DFT results

| formula | symmetry | system | method | distance between the Ta-Al neighbours that the load stretches most (at 17.5% shear strain) [Å] | distance between the Ta-Al neighbours that the load stretches most (at 21% shear strain) [Å] |
|---|---|---|---|---|---|
| TaAl3 | I4/mmm | D022 structure, under a constant hydrostatic pressure of 8 GPa, in shear on (001) along [010], other stresses relaxed, stress and strain counted from the hydrostatic state | DFT (r2SCAN) | 3.158 | 3.244 |